formula & system & theory & Al-O bond length (min) [Å] & d$_{max}$(Al–O) [Å] & Al(surface)-N(adsorbate) bond distance [Å] \\
\hline
clean α-Al$_{2}$O$_{3}$(0001) & surface Al atom (bonded to 3 O, and to N of the adsorbate; 0.3 Å above the adsorbate-free surface's top heavy atom; one of 3 alike) beside intact adsorbed Zr(NMe2)4, surface coverage 0.73 nm⁻² & r2SCAN+rVV10 & 1.71 & 1.79 & 1.89 \\